Calculated properties

Crystal; Space group; System; Method; Remark; Result
protonolysis reaction ReF₆ + HN(CH₃)₂ → Re(N(CH₃)₂)F₅ + HF in the gas phase; -; -; PW6B95-D3(BJ)//ωB97X-D3(BJ); "the same calculation in ωB97M-V missed its lab check on transition metals' reaction enthalpies; strong spin-orbit coupling is left out"; enthalpy change of the reaction at 298 K -85.2 kJ/mol
HfZrO₄; Pc; Si_Hf–Si_Hf, polar orthorhombic phase, Hf and Zr in alternate (001) planes, charge +1, spin 1/2, about C1 symmetry, nucleus: Zr with 7 O at 2.04 to 2.33 Å, 2.33 Å from the atom with the most spin; PBEsol on HSE06 geometries; a lower, rearranged state exists; "e²qQ/h (⁹¹Zr) -33.8 MHz; spin density integrated over the atom's Voronoi cell -0.005 electrons"
monoclinic HfO₂; P2₁/c; Ca_Hf–W_Hf, charge -1, spin 1/2, about C1 symmetry, nucleus: Hf with 7 O at 2.03 to 2.33 Å, 3.4 Å from the atom with the most spin; r2SCAN on HSE06 geometries; "hardly checked against measurements for such a metal; the isotropic part lacks core polarization"; "¹⁷⁷Hf isotropic hyperfine parameter a_iso 5.55 MHz; ¹⁷⁷Hf anisotropic hyperfine parameter b (A∥ = a + 2b) 0.71 MHz"
amorphous In-Zn oxide (In:Zn = 5:1); -; "O atom (bonded to 4 In; 3.69 Å from the defect) at an O vacancy holding one H (charge +1; as H on metal; the missing O was bonded to 3 In and 1 Zn; nearest metals In at 1.8 Å, In at 2.0 Å, Zn at 2.2 Å, In at 2.4 Å and In at 3.4 Å)"; r²SCAN; "such values missed their lab check; a learned potential made the glass; includes a lasting rearrangement of the glass"; "¹⁷O quadrupolar coupling constant C_Q 2.80 MHz; EFG tensor asymmetry 0.55"
ZnInGaO4; R3m; Sb on Zn's site, ordered model, charge +2, 1 unpaired electron; HSE; its small supercell probably lowers the symmetry; "on-site force constant of Sb along the softest direction 23.0 eV/Å²; Sb self-force constant in the principal direction of intermediate stiffness 27.6 eV/Å²; on-site force constant of Sb along the stiffest direction 27.7 eV/Å²"
4H-SiC; -; point defect Pd_Si, 4H polytype, charge +1, spin 1/2, on the hexagonal site of Si, about C3v symmetry, nucleus: C with 3 Si at 1.88 to 1.90 Å and 1 Pd at 2.02 Å, 3.38 Å from the atom with the most spin, mean of 3 alike; HSE; -; "isotropic HFCC for ¹³C 3.39 MHz; dipolar ¹³C hyperfine coupling constant T (A∥ = a_iso + 2T) 5.73 MHz; spin density integrated over the atom's Voronoi cell 0.051 electrons; PAW-sphere s spin population of the atom 0.002 electrons; l = 1 component of the spin population in the atom's PAW sphere 0.023 electrons"
O diffusion along the symmetrical [11̄0] tilt boundary (Σ = 3, (111) boundary plane) in body-centred cubic W; -; -; r²SCAN; this method missed its lab check; "relative stability of substitutional O (energy above the lowest-energy O state there) 1.44 eV; energy penalty for interstitial occupancy by O relative to its most stable state there 0.00 eV"
β-Ga₂O₃; C2/m; Hf_Ga–V_O, on the 6-fold O-coordinated Ga site (mean Ga–O 2.00 Å) and the 4-fold Ga-coordinated O site (mean O–Ga 2.01 Å), magnetic moment 1 μB in the +2 charge state and 0 μB in the +1 state, metastable configuration for charges +2 and +1; r²SCAN; "one charge is never the lowest (negative U); the pair isn't bound at some charges; the host also self-traps holes; such energies were too low in their lab check"; "vertical transition energy for radiative hole capture, initial charge state +1 0.32 eV; E_abs for hole photoemission to the valence band from q = +2 (vertical) 2.54 eV"
α-cristobalite SiO₂(101) with 4.9 single Si-OH groups per nm²; -; "reaction O-Zr(NMe2)3* + NH2 → O-Zr(NMe2)2(NMeCH2)* + NH3 (hydrogen abstraction by a radical; following O-H* + Zr(NMe2)4 → O-Zr(NMe2)3* + HNMe2; the grafted Zr is bonded to one O and one OH of the surface), 1.63 nm² surface cell"; HSE06-D3(BJ)//r2SCAN+rVV10; "not checked against measurements; the starting surface has a lower form"; "adsorption energy before reaction (negative if bound) -0.08 eV; net reaction energy including product desorption, from separated reactants to separated products -0.99 eV; energy of the adsorbed products relative to the separated reactants, before desorption -1.14 eV; desorption energy of the gaseous product 0.14 eV"
gaseous GaH2(OiPr); -; name: dihydrido(isopropoxo)gallium; G0W0@ωB97X-D3(BJ)//ωB97X-D3(BJ); not checked against measurements; "E_B of occupied level 14 (numbered from the HOMO, degenerate levels grouped) 24.3 eV; E_B of occupied level 15 (numbered from the HOMO, degenerate levels grouped) 26.5 eV; E_B of occupied level 16 (numbered from the HOMO, degenerate levels grouped) 30.2 eV"
amorphous In-Ga-Zn-O (In:Ga:Zn = 2:1:2); -; "Ga atom (bonded to 4 O; to 5 O without the defect; 2.10 Å from the defect) at an O vacancy (charge 0; the missing O was bonded to 2 In and 2 Ga; nearest metals In at 1.9 Å, Ga at 2.1 Å, Ga at 2.2 Å, In at 2.4 Å and Zn at 2.9 Å)"; r²SCAN; "such values missed their lab check; a learned potential made the glass; it may ionize in a larger cell"; "nuclear quadrupole coupling constant C_Q of ⁷¹Ga 30.6 MHz; EFG tensor asymmetry 0.59"
trigonal V₂N; P3̄1m; point defect Osᵢ; RPBE on r2SCAN geometries; not checked against measurements; solution energy of Os relative to bulk Os 5.20 eV
Mo-O scission by HOAc (aqueous, MoO₃ modeled as the cluster MoO₂(OH)-OMoO₂OH); -; alternative path (not the lowest found) with the incoming ligand adding to the metal first, 3 extra explicit waters, 1 M etchant; LC-ωPBE-D3(BJ)/SMD//B3LYP-D4; "this method missed its lab check; the metal has fewer neighbors than in many solids, so may react far more easily than its film; the metal may hold too few waters; ωB97M-V's barriers on metals are below measured ones; forms with a further bridge, which can be much lower, were left out"; free energy of activation ΔG_act (25 °C, max. rise from reactants or any prior minimum) 50.4 kJ/mol
monoclinic AuAl; P2₁/m; rearranged defect that replaces one Al with Cl, beta = 92°; r2SCAN + defect scattering theory; "not checked against measurements; less reliable, as a host atom has left its site; another form has nearly the same energy"; "direction-averaged residual resistivity per atomic percent in the dilute limit 31.4 μΩ cm per at.%; a-axis residual resistivity per atomic percent in the dilute limit 42.4 μΩ cm per at.%; b-axis residual resistivity per atomic percent in the dilute limit 32.3 μΩ cm per at.%; residual resistivity increase per at.% of defects along [001], dilute limit 19.4 μΩ cm per at.%"
oxygen vacancy with added nitrogen near the interface between Si₄O₅N₂ and (001) silicon; -; in the amorphous Si₄O₅N₂, 0.3 Å away from interface 1; r²SCAN; "one site in one model; not checked against measurements"; "E_bind of N (isolated-atom reference, positive = stable against loss of the atom), same charge 0 with and without the atom 5.02 eV; binding energy relative to an isolated N atom with the Fermi level at the Si valence band maximum (positive = bound) 5.03 eV; binding energy relative to an isolated N atom with the Fermi level at Si midgap (positive = bound) 5.41 eV; BE relative to gas-phase atomic N (E_C − E_F = 0 in Si, positive = favorable binding) 5.79 eV"
regular Hf-O bond near the interface of amorphous-SiO₂-supported orthorhombic HfO₂(100); -; 0.6 Å into the orthorhombic HfO2 from interface 1, total charge 0, reaction: Hf-O + H2 → Hf-H + H-O; HISS; "one path at one site in one model; not checked against measurements"; "initial-state energy on the reaction path, measured from the bare neutral site and isolated H₂ 0.15 eV; transition-state energy relative to the isolated neutral site and gas-phase H₂ 1.78 eV; E_FS relative to neutral site + H₂(g) 0.83 eV"
amorphous In-Ga-Zn-O (In:Ga:Zn = 2:3:1); -; "O atom (bonded to 2 Ga and 1 Zn; 2.74 Å from the defect) at an O vacancy holding one H (charge +1; as H on metal; the missing O was bonded to 2 Ga and 1 Zn; nearest metals Ga at 1.7 Å, Zn at 2.2 Å, Ga at 2.2 Å, Zn at 2.8 Å and Ga at 3.2 Å)"; LAK on r2SCAN geometries; "such values missed their lab check; a learned potential made the glass; includes a lasting rearrangement of the glass"; ¹⁷O quadrupolar coupling constant C_Q 4.49 MHz
bare (001) surface of C54-TiSi₂; -; "Br atom (bonded to Ti, and to Ti of the surface; Br-Ti 2.87 Å, Br-surface Ti 2.71 Å; one of 2 alike) of intact adsorbed TiBr4, surface concentration Γ = 0.64 nm⁻²"; PBEsol ΔSCF on r2SCAN+rVV10 geometries; "its lab check passed, but had no case like this; the thin slab distorts; the surface is metastable, as it has a lower form; partly dissociated, with a bond stretched by over 18%"; BE(Br 3d5/2) relative to the Fermi edge with single-line experimental calibration 69.04 eV
orthorhombic ZrSi₂; Cmcm; vacancy-mediated osmium diffusion, on Zr's site, paired with a Zr vacancy, axes c < a < b; RPBE on r2SCAN geometries; "not checked against measurements; an upper bound; activation energies built on it missed their lab check"; "in-plane migration barrier, (010) plane 3.40 eV; peak energy of the highest impurity–vacancy exchange step, measured from the most strongly bound impurity–vacancy pair 2.10 eV"
reaction Ru(dmbd)(CO)3* → Ru(dmbd)(CO)2* + CO* on Al/Ru-terminated RuAl(110); -; dmbd: 2,3-dimethylbutadiene; RPBE//rev-vdW-DF2; this method puts whole depositions too far uphill; ΔE of reaction with adsorbates at infinite separation -1.65 eV
hydrolysis of the Si–N bond in the silicon nitride cluster model SiF₃-NHSi(OH)₃ by water in aqueous solution; -; associative pathway in pure water, 3 extra explicit H2O; r2SCAN-D4/SMD//B3LYP-D4; this method missed its lab check; "Gibbs free energy of the reactant complex relative to the separated reactants at 25 °C -0.3 kJ/mol; Gibbs free energy of the first transition state (Si-O bond formation) relative to the separated reactants at 25 °C 15.9 kJ/mol; Gibbs energy change from the separated reactants to the first intermediate (adduct) at 25 °C -4.5 kJ/mol; Gibbs free energy change from the separated reactants to the second intermediate, an adduct, at 25 °C -0.2 kJ/mol; ΔG(separated reactants → H-transfer TS3) at 25 °C 2.6 kJ/mol; Int3 adduct free energy vs. free reactants (25 °C) -26.4 kJ/mol"
amorphous indium zinc oxide with an atomic In:Zn ratio of 1:5; -; "O atom (bonded to 1 In and 3 Zn; 2.94 Å from the defect) at an O vacancy holding two H (charge 0; as two H on metals; the missing O was bonded to 4 Zn; nearest metals Zn at 1.7 Å, Zn at 2.0 Å, Zn at 2.1 Å, Zn at 2.6 Å and In at 3.1 Å)"; LAK on r2SCAN geometries; "such values missed their lab check; a learned potential made the glass"; ¹⁷O quadrupolar coupling constant C_Q -1.76 MHz
orthorhombic RhSi; Pnma; vacancy-mediated palladium diffusion, at a Rh lattice site with a paired Rh vacancy, cell axes ordered b < a < c, rich limits bounded by the pure elements or by spontaneously forming vacancies, no competing compounds included; RPBE on r2SCAN geometries; "the same calculation in r2SCAN missed its lab check; an upper bound; diffusion in real samples may be far faster"; "Rh-rich activation energy for diffusion via equilibrium vacancies 5.29 eV; Si-rich activation energy for diffusion via equilibrium vacancies 3.71 eV"
the gas-phase dissociation ScCl2(NiPr2) → ScCl(NiPr2) + Cl; -; -; B2GP-PLYP-D3(BJ)//ωB97X-D3(BJ); not checked against measurements; energy required to break the bond at T = 0 K 5.48 eV
cubic Al; Fm3̄m; substitutional-interstitial Co-N pair (Co on the Al site), 108-site supercell, pair separation 3.46 Å, 2 common host neighbors, N coordinated by 4 Al; r²SCAN; -; "magnetic moment on the Co atom 0.02 μB; magnetic moment on the N atom 0.00 μB"
amorphous indium gallium oxide with an atomic In:Ga ratio of 3:1; -; O atom (neighbours Ga at 1.87 Å (which has 4 O), In at 2.19 Å (6 O), In at 2.33 Å (6 O), In at 2.46 Å (7 O)), sample 7, generated by quenching, no defect introduced, smeared by 1 eV, energy axis anchored to the peak position measured for ZnO; r2SCAN with half a core hole; "such values missed their lab check; a learned potential made the glass"; "O K-edge absorption onset at a cross section of 0.25 Mb 531.90 eV; O K-edge absorption centroid position in the 528–548 eV window 538.41 eV; O K-edge XAS peak position (1st of 3 peaks) 534.0 eV; energy position of oxygen K-edge XANES peak 2 of 3 538.6 eV; O K-edge XAS peak energy E_peak (3rd of 3) 543.2 eV"
amorphous gallium zinc oxide with an atomic Ga:Zn ratio of 1:5; -; "O atom (bonded to 1 Ga and 2 Zn; to 1 Ga and 3 Zn without the defect; 3.77 Å from the defect) at interstitial H (charge -1; as a hydroxyl; nearest metals Zn at 2.4 Å, Zn at 2.6 Å, Zn at 2.7 Å, Zn at 2.7 Å and Zn at 2.7 Å)"; r²SCAN; "not checked against measurements; a learned potential made the glass; metals trap two of the electrons, and in HSE06 such forms are almost never as stable as charge +1; includes a lasting rearrangement of the glass; without the cell's charged background, about 0.2 eV higher per unit of positive charge; with the core hole its sign may differ"; "initial-state O 1s binding energy relative to the average for oxygen in the defect-free film 0.08 eV; O 1s BE shift (initial state only, same atom, defective minus pristine) -0.33 eV"
amorphous In-Ga-Zn-O (In:Ga:Zn = 4:1:1); -; "H atom (neighbours In at 1.80 Å (which has 4 O); nearest O at 2.85 and 2.88 Å) at interstitial H (charge -1; as H on metal; nearest metals In at 1.8 Å, In at 3.1 Å, In at 3.4 Å, In at 3.5 Å and In at 3.5 Å)"; r²SCAN; "such values missed their lab check, which had only other elements; a learned potential made the glass; usually not the lowest form at this charge"; "C_Q (e²qQ/h) of ²H 0.049 MHz; EFG tensor asymmetry 0.01"
amorphous In-Ga-Zn-O (In:Ga:Zn = 3:2:1); -; "O atom (bonded to 2 In and 1 Ga; to 2 In and 2 Ga without the defect; 3.08 Å from the defect) at an O vacancy holding one H (charge -1; as H on metal; the missing O was bonded to 1 In, 2 Ga and 1 Zn; nearest metals Ga at 1.8 Å, In at 1.9 Å, Ga at 2.3 Å, Zn at 2.3 Å and Ga at 3.5 Å)"; r²SCAN; "such values missed their lab check; a learned potential made the glass; metals trap two of the electrons, and in HSE06 such forms are almost never as stable as charge +1"; "¹⁷O quadrupolar coupling constant C_Q 1.60 MHz; EFG tensor asymmetry 0.42"
α-Al₂O₃; -; Mg_Al–Zn_Al, charge 0, spin 1, about C1 symmetry, nucleus: Zn with 6 O at 1.92 to 2.24 Å, part of the defect, 2.24 Å from the atom with the most spin; r2SCAN on HSE06 geometries; the isotropic part lacks core polarization; "⁶⁷Zn Fermi contact parameter a -43.3 MHz; ⁶⁷Zn anisotropic hyperfine constant b (A∥ = a + 2b) -3.94 MHz"
an O vacancy near the interface of Al2O3 on Si(001); -; 0.5 Å into the amorphous Al2O3 from interface 2, the lower (001) face of Si against Al2O3, total charge +1, reaction: H in the O vacancy → the vacancy + H on a nearby anion; r²SCAN; "one path at one site in one model; the products have a lower arrangement; not checked against measurements"; "E_TS − E_FS 1.62 eV; reaction energy ΔE_r (E_FS − E_IS) -0.14 eV"
cubic diamond (C); -; point defect Mg_C, net magnetization 3 μB (q = +1), 2 μB (q = 0); HISS; such values missed their lab check; "photoluminescence linewidth at 0 K for recombination of a conduction-band electron with the defect in charge state +1 0.31 eV; photoluminescence linewidth at 0 K for recombination of a valence-band hole with the defect in charge state 0 0.28 eV"